{"formula": "Ti3Nb2Pd", "sg": "P4/mmm", "xc": "PET-MAD-S 1.6 (machine-learned potential)", "remark": "without LO-TO splitting", "ω_max(Γ) [cm^-1]": 273}
{"formula": "YNiSi", "sg": "P4/nmm", "xc": "PET-OMat-S (machine-learned potential)", "remark": "without LO-TO splitting", "ω_max(Γ) [cm^-1]": 322}
{"formula": "beta-HfMo2O8", "case": "-3% uniaxial strain parallel to [100]", "xc": "DFT (PBEsol)", "remark": "without LO-TO splitting", "ω_max(Γ) [cm^-1]": 1012}
{"formula": "BaCuIn5", "sg": "P4/mmm", "xc": "hybrid DFT (HSE06)", "remark": "without LO-TO splitting", "ω_max(Γ) [cm^-1]": 140}